r²SCAN predicts that the fcc Cu Σ13 (510)[001] symmetric tilt grain boundary containing In (site of lowest segregation energy, one solute atom per 0.98 nm²) has a distance between the indium solute and its closest copper neighbor of 2.68 angstrom, a Bader charge of the In solute of 0.50 e and a Voronoi volume of the In solute of 15.7 Å3.